hydroxylated (-111) surface of monoclinic HfO2 with 2.3 terminal and 2.3 bridging OH groups per nm², surface Hf atom (bonded to 7 O; 1.5 Å below the adsorbate-free surface's top heavy atom) beside intact adsorbed Ti(OMe)4, coverage 0.76 × 10¹⁴ cm⁻²
functional: HSE06 ΔSCF on r2SCAN+rVV10 geometries
remark: its lab check passed, but had no case like this; a bond of the surface opens; less sure for a transition metal in a compound
core-level Hf 4f7/2 binding-energy shift (relative to the substrate's own line): -0.14 eV

amorphous Pd80Si20 with one Pd atom replaced by Ga, averaged over the different sites
functional: r²SCAN
remark: this method missed its lab check; a learned potential made the glass; some hops end in hardly any well; only 1 site gave a value; sites were chosen for an easy hop of the host's atom
activation energy of the vacancy hop relative to Pd's own (barrier difference less binding): -0.08 eV